Task: estimate the r2SCAN+rVV10 result for the etch step (*Ge)(*GeH)2Ge• + CCl4(g) → (*Ge)(*GeH)2GeCl + CCl3(g) (the dangling bond taking Cl from CCl4) on Ge(110), with one H on each top Ge atom (1.36 nm² cell) (remark: its k-points omit Γ, so the gap may be too wide).
Answer: highest occupied level of the slab relative to the vacuum level before reaction -4.88 eV, position of the slab's lowest empty level prior to reaction, with the vacuum level set to zero -4.07 eV and vacuum-referenced energy of the slab's highest occupied state after reaction and desorption of any volatile product -5.20 eV

Q: What does r2SCAN+rVV10 give for Ga/W co-substituted rutile TiO2 (2 Ga and 1 W per 16 f.u., each replacing one Ti) (lowest arrangement found, stress-free, space group Fmm2, the ideal rutile cell's axes a ≤ b) (remark: not checked against measurements)?
A: The cell parameter a is 4.589 angstrom, the b is 4.589 angstrom, the lattice parameter c is 2.953 angstrom, the cell volume divided by the number of formula units is 31.10 Å3 and the maximum lattice angle deviation from 90° is 0.3 deg.

Q: What does LDA on r2SCAN+rVV10 geometries give for the short-circuited TiN(111)/Pca2_1-Hf0.5Zr0.5O2(001)/TiN(111) heterostructure with each electrode terminated by its Ti plane (8 cation planes thick, ordered alloy, rock-salt TiN strained to fit the film, single domain, polarization counted from cubic fluorite, with Sn in place of all the outermost cations at its top interface, at the top electrode) (remark: the same calculation in r2SCAN+rVV10 missed its lab check; an interface reacted; includes any change in the interface's bonding)?
A: The Φn(P away from electrode) − Φn(P toward electrode) is 0.77 eV.

Q: What does hybrid DFT (HSE06) give for Rh at the Zn position in wurtzite OZn (charge 0, spin 3/2, about C3v symmetry, nucleus: O with 3 Zn at 1.96 Å and 1 Rh at 2.12 Å, 2.12 Å from the atom with the most spin, mean of 3 alike)?
A: The ¹⁷O A-tensor eigenvalue of smallest magnitude is -15.2 MHz, the intermediate-magnitude principal value of the ¹⁷O hyperfine tensor is -16.2 MHz, the ¹⁷O A-tensor eigenvalue of largest magnitude is -29.5 MHz and the core contribution to the ¹⁷O Fermi contact term is 6.13 MHz.